First-principles data

formula & space group & theory & remark & net magnetic moment [μB/atom] \\
\hline
Al$_{2}$PI$_{2}$Br & I-4 & PBE0 & - & 0.0 \\
intermetallic IrCu & R-3m & r2SCAN meta-GGA & - & 0.0 \\
Y$_{2}$Ge$_{3}$O$_{9}$ & P6$_{3}$/m & r2SCAN meta-GGA & - & 0.0 \\
Cs$_{5}$BaPd$_{9}$Se$_{12}$ (cesium barium palladium selenide) & Cm & r2SCAN meta-GGA & - & 0.0 \\
ZnGa$_{2}$SiAs$_{4}$ & I-42m & r2SCAN meta-GGA & - & 0.0 \\
PdCO$_{3}$ & P-3m1 & r²SCAN+rVV10 & - & 0.0 \\
RbSrAuTe & P4/mmm & r²SCAN+rVV10 & - & 0.0 \\
Ba$_{2}$Sc$_{2}$SnSb (barium scandium tin antimonide) & P4/nmm & r²SCAN+rVV10 & the magnetic order is undecided & 0.0 \\
NiNb$_{2}$O$_{6}$ (nickel niobium oxide) & P4$_{2}$/mnm & r2SCAN meta-GGA & - & 0.0 \\
PdS2 & Fd-3m & r²SCAN+rVV10 & - & 0.0 \\
In$_{2}$ThSe$_{3}$ (indium thorium selenide) & C2/m & r²SCAN+rVV10 & - & 0.0 \\
VW$_{6}$MnZn$_{8}$Al$_{16}$ & P2/m & r²SCAN+rVV10 & the magnetic order is undecided & 0.1 \\
Cu3In3SnBi2 & P3m1 & r2SCAN meta-GGA & - & 0.0 \\
Sc$_{6}$AsS$_{5}$ & C2/m & r2SCAN meta-GGA & - & 0.0 \\
Zr8B5AsN4 & P63/mmc & DFT (PBEsol) & - & 0.0 \\
Pb3ZnTi4O12 & R3 & r2SCAN meta-GGA & - & 0.0 \\